First-principles data

* monoclinic CoMg4 [C2/c, no. 15], Ni replacing Co, 1/6 substitution: PBEsol+SOC electronic density of states near the Fermi level (within about 0.4 eV) 0.561 states/eV per atom, M_tot per cell 4.255 μB, highest spin moment of any atom 1.041 μB, largest absolute orbital contribution to an atom's magnetic moment 0.081 μB
* trigonal AsSn2Te [P-3m1, no. 164], neutral Sn vacancy (next to 6 Te), 36-atom cell, chemical potentials of the pure elements: HSE06 (remark: doubtful: it includes the strain energy of another functional's geometry) formation energy E_f 0.39 eV